r²SCAN gives the (010) surface of ferroelectric orthorhombic O₂Zr (t_film = 5.1 Å) an ionization potential (IP) of 7.5 eV.

HSEsol predicts that the (112̄0) surface of Al₂NP [P3m1, no. 156] (t_film = 3.5 Å) has a calculated min. direct gap of 3.670 eV.

PBE predicts that FeB4 [Pnnm] has a DOS near EF (about ±0.2 eV) of 0.346 states/eV per atom.

LDA predicts that Pd replacing Co (Pd_Co) (site 1 of 2) in Co₄RuSi₁₀ [C2/m, no. 12] (1/8 substitution) (remark: doubtful: it includes the strain energy of another functional's geometry) has a substitution energy of 0.7 eV.

r²SCAN gives Pb substituting for Tl (site 1 of 2) in Cs2Tl2Cl3F3 [R3m] (1 in 6) a maximum site-projected spin moment of 0.157 Bohr magnetons.

optB88-vdW predicts that the (100) surface of CdO₃Sn [C2/m, no. 12] (t_film = 5.8 Å) has an electron affinity χ of 6.1 eV.

PBEsol predicts that bcc In has a DOS near EF (about ±0.2 eV) of 0.466 states/eV per atom and a mean carrier speed at the Fermi energy of 15.08 10⁵ m/s.

PET-OMat-S (machine-learned potential) predicts that Co₃Fe₃GeLiSi₃ [R3m, no. 160] has an atomic volume of 12 Å3/atom.

r2SCAN+rVV10 predicts that the (010) surface of GeSi2C2Sn [Cm] (6.9 Å film) (remark: doubtful: it includes the strain energy of another functional's geometry) has a surface formation energy of 1.5 J/m^2.

PBEsol predicts that ZrSnSe4 [I-4] has an atomic volume of 30 Å3/atom.

PET-MAD-S 1.6+D3(BJ) (machine-learned potential) gives a freestanding sheet of S₅TeW₃ [Cm, no. 8] (N = 2 layers) a cleavage energy of 0.5 J/m^2.

PBEsol gives CNZr₄ [Cmmm, no. 65] an a-axis lattice constant of 7.637 angstrom, a lattice constant b of 7.661 angstrom and a unit cell dimension c of 3.323 angstrom.

rev-vdW-DF2 gives the (001) surface of pyrite-type PdSb₂ (t_film = 6.5 Å) a calculated band-gap energy of 0.0 eV. Experiment gives bulk PdSb2 (Pa-3) a band gap of 0 eV (a metal, no gap).

PBE+D3 gives a (110) thin film of AsGa (t ≈ 10 Å, outermost As atoms replaced with Sb) an electron affinity χ of 4.1 eV.

PBEsol gives S replacing C (S_C) in CN₃Ti₄ [Pm3̄m, no. 221] (1/4 substitution) a DOS near EF (about ±0.4 eV) of 0.407 states/eV per atom.

LAK predicts that the (112̄0) surface of MgN₂Sn [P3m1, no. 156] (t_film = 5.1 Å) has an ionization potential (IP) of 5.4 eV.

PBEsol predicts that SnSi3Ge4 [Cm] has an a-axis lattice constant of 13.37 angstrom, a lattice constant b of 4.020 angstrom, a unit cell dimension c of 6.967 angstrom and a β (conventional cell) of 99.97 degrees.

LDA predicts that α-BW has a ΔHf of -0.4 eV per atom. Measurements on BW (I41/amd) find a formation enthalpy of -63 kJ/mol (α, tetragonal Bg α-MoB-type, 298 K).

r2SCAN0 gives BrCl₅Ni₃ [Cm, no. 8] a net magnetization of 0.7 Bohr magnetons per atom.

r²SCAN gives neutral Hf on the Nb site (Hf_Nb) in C₃HfNbTa [P3m1, no. 156] (periodic cell with 24 atoms) an average outward movement of the atoms coordinating the defect site of 0.017 angstrom and a largest atomic shift in the host crystal of 0.025 angstrom.

r²SCAN predicts that a B atom occupying a Zn lattice site (site 1 of 2) in trigonal BeZn5O6 [No. 157] (20% B doping) has a calculated maximum bandgap in the neighbourhood of the Fermi energy of 2.214 eV and a calculated E_gap (HOMO-LUMO) of 0.000 eV.

vdW-DF-cx predicts that N substituting for O (site 2 of 2) in HfTiSi2O8 [I-4m2] (1 in 24) has a total spin moment per cell of 1 Bohr magnetons and a maximum site-projected spin moment of 0.759 Bohr magnetons.

PBE+D3 gives a neutral O vacancy (site 6 of 6) in MgZnO2 [Amm2] (24-atom cell) a calculated maximum bandgap in the neighbourhood of the Fermi energy of 1.434 eV and a calculated E_gap (HOMO-LUMO) of 1.434 eV. As measured, Mg0.5Zn0.5O (alloy) has a band gap of 4.5 eV (film).

HSEsol gives neutral In on the Al site (In_Al) (site 2 of 2) in AlAs₃GaIn [Cm, no. 8] (periodic cell with 36 atoms) a calculated maximum bandgap in the neighbourhood of the Fermi energy of 1.428 eV and a calculated E_gap (HOMO-LUMO) of 1.428 eV.

MACE-MPA-0 (machine-learned potential) predicts that Al₆As₅Sb [P3m1, no. 156] has a bulk modulus of 76 GPa.

PBE gives the (112̄0) surface of Al₂Co₂Ga [P3m1, no. 156] (t_film = 8.0 Å) (remark: doubtful: it includes the strain energy of another functional's geometry) a surface formation energy of 1.7 J/m^2.

r²SCAN predicts that Pb replacing Al (Pb_Al) in Al₂C₃Ti₅ [R3̄m, no. 166] (dopant: Pb, 25%) has an a-axis lattice constant of 3.099 angstrom, a unit cell dimension c of 48.67 angstrom, a mean dopant–neighbour distance over the 12 closest atoms of 3.062 angstrom and a change in average atomic volume of 2.513 %.

PBEsol gives face-centered cubic Ag a DOS near EF (about ±0.4 eV) of 0.277 states/eV per atom, an isotropically averaged Drude plasma energy of 9.226 eV and a direction-averaged ρλ of 8.325 10⁻¹⁶ Ω m². Measurements on Ag (Fm-3m) find a plasma energy of 9.1 eV (Drude, interband term separate).

PBE+D3(BJ) gives a freestanding sheet of In₂SSe [R3m, no. 160] (N = 2 layers) (remark: doubtful) a hole effective mass (harmonic mean over directions) of 3.116 mₑ.

MACE-MPA-0 (machine-learned potential) predicts that Ge replacing Si (Ge_Si) in AlLaSi [I4₁md, no. 109] (1/10 substitution) has a substitution energy of -0.1 eV.

r²SCAN predicts that neutral C at an interstitial site (Cᵢ) in Al₈MoTi₃ [Amm2, no. 38] (periodic cell with 36 atoms) has a largest atomic shift in the host crystal of 0.101 angstrom.

PBE+D3(BJ) predicts that AsI₆P [R3, no. 146] has a ΔHf of -0.5 eV per atom.